LuInF6 (Fm-3m) by PBE0 -> calculated least direct gap 8.87 eV, density 4.49 g/cm³, energy above competing phases -4 meV/atom
Y2SnBr2 (P-3m1), spin-restricted by r2SCAN -> calculated least direct gap 0.67 eV
orthorhombic-I HfO2 (Pbca) by r2SCAN -> calculated least direct gap 5.00 eV; vs measured: HfO2 (phase not stated): smallest direct gap 5.9 eV
ZnTiN2 (P63mc) by HSE06 -> calculated least direct gap 2.43 eV
CaAl2Si2-type BaMg2As2 (P-3m1) by HSE06 -> calculated least direct gap 2.16 eV
Li2O (Fm-3m) by r2SCAN -> calculated least direct gap 6.21 eV
wurtz-stannite Li2CdSnS4 by HSE06 -> calculated least direct gap 3.09 eV, density 3.39 g/cm³, energy above competing phases -11 meV/atom; vs measured: band gap 3.26 eV (orthorhombic)
AgFeF5 (P-1) by HSE06 -> calculated least direct gap 2.37 eV